Calculated properties

ordered Mg0.5Hg0.5In2S4 [F-43m, #216] by r²SCAN -> volume 23.0 Å³/atom
BaHfTi2O7 (barium hafnium titanium oxide) [Imma, #74] by GGA-PBEsol -> volume 12.1 Å³/atom
trigonal Mg3Bi2 by r²SCAN -> volume 27.8 Å³/atom
PtNi3Si4 (platinum nickel silicide) [Pm, #6], under biaxial strain of -0.5% in the (001) plane by GGA-PBE -> volume 13.0 Å³/atom